Simulation summary

α-cristobalite SiO2(101) with 4.9 single silanols per nm², etch step (*CH2)SiF(CH3)2 + HF(g) + H2O(g) → *CH3 + H2O(g) + SiF2(CH3)2(g) (HF breaking the last Si-C back bond, with H2O as the proton's relay), 1.63 nm² cell | HSE06-D3(BJ)//r2SCAN+rVV10 | computed HOMO–LUMO gap of the thin slab before the step, including surface states: 7.31 eV | energy of the highest occupied state of the initial slab, referenced to vacuum: -8.32 eV | lowest unoccupied level of the slab relative to the vacuum level before reaction: -1.01 eV | computed band gap of the thin slab at the transition state, including surface states: 6.56 eV | computed electronic band gap of the thin slab model at the end of the step, including surface states, with any evolved gas removed: 7.49 eV | E_HOMO − E_vac of the slab (after the step, any gaseous product desorbed): -8.80 eV
NH₂/NH-terminated β-Si₃N₄(0001) (6.0 NH₂/nm², 6.0 NH/nm²), etch step (*N)2(*NH)Si(OCH3) + HCl(g) → (*N)2SiCl(OCH3)···*NH2 (HCl adding across the Si-N back bond (to *NH)), 1.50 nm² supercell | HSE06-D3(BJ)//r2SCAN+rVV10 | computed HOMO–LUMO gap of the thin slab before the step, including surface states: 4.23 eV | energy of the highest occupied state of the initial slab, referenced to vacuum: -4.88 eV | lowest unoccupied level of the slab relative to the vacuum level before reaction: -0.65 eV